Compound; Space group; System; Method; Mean transverse strain [%]
Cu6Hg3As4S12; R3; +3% uniaxial strain along [0001]; PBEsol; -0.808
Zr3Al3C5; P63/mmc, No. 194; +2% uniaxial strain along [0001]; PBEsol; -0.339